DFT results

Crystal	Method	Remark	Thermodynamic energy threshold E_thr at 0 K [eV]
gas-phase dissociative ionization e⁻ + Ti(NMe2)(OH)3 → Ti(NMe2)(OH)2 + OH⁺ + 2 e⁻	B2GP-PLYP-D3(BJ)//ωB97X-D3(BJ)	not checked against measurements	17.59